First-principles data

intermetallic Mg5Rh2Au (Pbam, orthorhombic); r2SCAN; imaginary part of the interband dielectric function at 0.5 eV 106; imaginary part of the interband dielectric function at 0.75 eV 52; imaginary part of the interband dielectric function at 1 eV 30; imaginary part of the interband dielectric function at 1.25 eV 19; imaginary part of the interband dielectric function at 1.5 eV 14; imaginary part of the interband dielectric function at 2 eV 14
rubidium neptunium vanadium bromide (RbNpVBr6) (P-31c, trigonal); HSE06; computed energy band gap 3.74 eV
Li2CeNpSe4 (P2/m); r2SCAN; effective hole mass parallel to b 22 m_e
cerium rhodium hydride (CeRhH) (Cmc21, orthorhombic); r2SCAN; computed energy band gap 0.00 eV
niobium manganese iron germanide (NbMnFeGe) (F-43m, cubic); r2SCAN; ħω_p 2.60 eV; Fermi-surface rms average of vF 3.14 ×10⁵ m/s; figure of merit ρ0λ 24.0 ×10⁻¹⁶ Ω m²
KFeVS3 (P21/m); r2SCAN; Vzz at the V nucleus 4.57 ×10²¹ V/m²; asymmetry parameter η of the V EFG tensor 0.37; magnitude of e²qQ/h at the V site 5.74 MHz; highest-frequency V NQR line 1.21 MHz
nickel cobalt sulfide (Ni2Co3S8) (P63mc, hexagonal); HSE06; computed energy band gap 0.00 eV
scandium gallium germanide (Sc3Ga4Ge2) (P-62m, hexagonal); r2SCAN; volume per atom 17.8 Å³ per atom
calcium nickel osmium oxide (CaNiOs2O8) (Cmmm, orthorhombic); r²SCAN+U; magnitude of e²qQ/h at the Ni site 4.64 MHz; highest-frequency Ni NQR line 2.36 MHz
intermetallic Mn3Fe2 (P4132, cubic); r2SCAN; average QTAIM charge of Mn 0.25 e; average QTAIM charge of Fe -0.38 e
DyFe5P3 (Pnma); r2SCAN; ΔEf -0.63 eV atom⁻¹
niobium nickel silicide (NbNi15Si4) (P4/mmm, tetragonal); r2SCAN; width of the energy range where the principal components of Re ε differ in sign 0.00 eV; mean imaginary dielectric constant ε₂ due to interband transitions at wavelengths of 800 to 2500 nm 52
intermetallic CrMnAl2 (P4mm, tetragonal); r2SCAN; ħω_p 3.23 eV; Fermi-surface rms average of vF 3.17 ×10⁵ m/s; figure of merit ρ0λ 16.3 ×10⁻¹⁶ Ω m²; minimum unscreened plasma frequency 1.80 eV; maximum plasma energy ħω_p 3.75 eV; product of resistivity and electron mean free path along the most favourable axis 12.1 ×10⁻¹⁶ Ω m²
scandium aluminum silicide (Sc2AlSi) (Amm2, orthorhombic); r2SCAN; reflection dip wavelength λ_dip 570 nm; reflectance at the dip minimum 43 %
sodium copper americium fluoride (NaCu2AmF8) (I422, tetragonal); r²SCAN+U; volume per atom 12.8 Å³ per atom
magnesium rhodium telluride (MgRhTe) (F-43m, cubic); r2SCAN; N(EF) 0.49 per eV per atom